{"compound": "Ti4V3C2N5", "space_group": "P-1", "method": "r²SCAN+D3(BJ)", "density of states within about 0.4 eV of the Fermi level [states/eV per atom]": 0.458}
{"compound": "tetragonal TiTa3Mo4", "space_group": "No. 123", "system": "Zr atom occupying a Ta lattice site (site 2 of 3), 1/12 substitution", "method": "HSE06", "density of states within about 0.4 eV of the Fermi level [states/eV per atom]": 0.896}